DFT results

## LaOsSbO (space group No. 129)
DFT (r2SCAN) results
formation energy: -1.7 eV/atom

## SrCaSn (space group No. 216)
hybrid DFT (HSE06) results
calculated band gap: 1.0 eV

## LiScBr4 (space group P2/c)
r2SCAN+rVV10 results
density: 3.91 g/cm³
energy above competing phases: 31 meV/atom
cohesive energy: 3.81 eV/atom

## HgInGaSe₄ (space group No. 82)
HSE06+D3 results
calculated least direct gap: 1.71 eV
density: 6.30 g/cm³
energy above competing phases: 10 meV/atom